First-principles data

HSE06-D3(BJ) on r2SCAN+rVV10 geometries gives an isolated Br atom on unsupported monolayer MoS$_2$ (1H phase) with one upper-surface S vacancy (site reached from the underside) a net spin moment of 1 μB and a computed gap between the filled and empty levels at Γ (in a periodic sheet of 80 atoms) of 1.34 eV.
RPBE//rev-vdW-DF2 gives the elementary step N$_2$O* → N$_2$* + O* on the Rh(111) surface precovered by 2.5 Me-amd nm⁻² (1.57 nm² cell, Me-amd: N,N'-dimethylacetamidinate) (remark: the reactant is unbound in this method, so this means little) an activation barrier from the adsorbed reactant of 0.08 eV.
r2SCAN on r2SCAN+rVV10 geometries predicts that a T-phase (P42/nmc) Hf$_{0.5}$Zr$_{0.5}$O$_2$ (101) film with 6 layers of metal ions and vacuum on both sides (indexed on a 3.6 × 3.6 × 5.2 Å cell, Hf and Zr in alternate planes, with 2 H2O taken up on each face, doped with 1 Ge for Hf per 45 Å² cell, dopants in the outermost cation layer at the face with the higher vacuum level before doping) (remark: not checked against measurements; sensitive to the arrangement of H) has a change on doping in the vacuum-level step (face with the higher vacuum level before doping minus face with the lower vacuum level before doping) of -0.16 eV.
DD-RSH-CAM gives Ge on P's site in Ga3AlP4 (P-43m) (an ordered alloy) (remark: this method missed its lab check) a transition level above valence band (+1/0) of 0.28 eV, a transition level below conduction band (+1/0) of 2.10 eV, a transition level above valence band (0/-1) of 0.57 eV and a transition level below conduction band (0/-1) of 1.81 eV.
HSE06 gives substitutional indium in C (Fd-3m, #227) (charge +1, spin 1, about C3v symmetry, nucleus: C with 4 C at 1.48 to 1.56 Å, 1.48 Å from the atom with the most spin, mean of 3 alike) an isotropic ¹³C hyperfine coupling a of -7.69 MHz, an axial ¹³C hyperfine coupling b (A∥ = a + 2b) of 1.10 MHz, a net spin on the atom (in its Voronoi cell) of 0.003 electrons, a net s spin on the atom (in its PAW sphere) of -0.002 electrons and a net p spin on the atom (in its PAW sphere) of -0.001 electrons.
LAK on r2SCAN geometries predicts that an In atom (bonded to 5 O; 2.89 Å from the defect) at interstitial H (charge +1; as a hydroxyl; nearest metals Zn at 2.5 Å, In at 2.8 Å, In at 2.9 Å, In at 2.9 Å and In at 3.0 Å) in amorphous In-Ga-Zn-O (In:Ga:Zn = 10:1:1) (remark: such values missed their lab check, which had only other elements; a learned potential made the glass) has a quadrupole coupling C_Q of ¹¹⁵In of 279 MHz.
rev-vdW-DF2 predicts that an ordered monolayer of the amine C12H27N (R-NH2 → RNH2*, R = dodecyl) on adsorbate-free MgO(100) (areal density 3.79 nm⁻², 1-molecule supercell) (remark: this kind of calculation missed its lab check; such tilts were far too large) has a tilt of the tails from the surface normal of 50 degrees.
LDA + Landauer transport predicts that a RuAl bicrystal (CsCl structure type) with Ru atoms replaced by Co at its Σ9 (221)[1-10] symmetric tilt boundary (solute coverage of 1.25 nm⁻²) (remark: the same calculation in r2SCAN missed its lab check on pure metals' clean boundaries; what a magnetic solute adds depends strongly on the functional; may not be converged) has a specific resistance added to the clean boundary's of 0.098 fΩ m², a specific resistance of 0.914 fΩ m², a mean electron reflection probability of 55.8 % and a Landauer conductance per area of 0.6101 ×10¹⁵ S/m².
r2SCAN on HSE06 geometries predicts that the nitrogen–titanium complex (N$_{O}$–Ti$_{Zr}$) in baddeleyite (ZrO$_2$) (charge 0, spin 1/2, on the O site with 3 Zr at a mean 2.09 Å, about C1 symmetry, nucleus: O with 3 Zr at 2.03 to 2.18 Å, 2.82 Å from the atom with the most spin) (remark: this charge is never the stable one) has a net spin on the atom (in its Voronoi cell) of 0.032 electrons.
LAK + Landauer transport predicts that N at the Σ19 symmetric tilt GB with boundary plane (116) and tilt axis [1-10] in bcc W (interstitial solute, 3.23×10¹⁴ atoms/cm²) (remark: the same calculation in r2SCAN missed its lab check on pure metals' clean boundaries; the functionals differ widely on the added resistance; may not be converged) has a specific resistance added to the clean boundary's of -0.23 fΩ m², a specific resistance of 1.34 fΩ m², a mean electron reflection probability of 50.9 % and a Landauer conductance per area of 0.3795 ×10¹⁵ S/m².
r2SCAN with semicore states gives an In atom (bonded to 5 O at 2.04 to 2.21 Å) in amorphous In-Ga mixed oxide with a molar In-to-Ga ratio of 3:1 (pristine, quenched model 8) (remark: such values missed their lab check, which had only other elements; a learned potential made the glass; the sign means little, as η is near 1) a quadrupole coupling C_Q of ¹¹⁵In of 198 MHz.
harmonic transition-state theory on r2SCAN+rVV10//rev-vdW-DF2 predicts that the decomposition of Al(CH$_3$)$_3$* to Al(CH$_3$)$_2$* + CH$_3$* on F-covered Al/Rh-terminated RhAl(110) at 11.9 F/nm² (simulation cell of 1.01 nm² in the surface plane) (remark: the same calculation in rev-vdW-DF2 missed its lab check on clean surfaces' barriers; the layer has a lower arrangement that the search missed; the saddle has no imaginary mode on a rigid slab; the surface itself rearranges; counts from the reactant's rearranged layer; may include a further rebuilding of the surface; may be too fast, as any rise to the separated fragments isn't counted) has a log10 of the reaction probability per collision from the gas (300 °C, if the layer doesn't block it) of 0.0.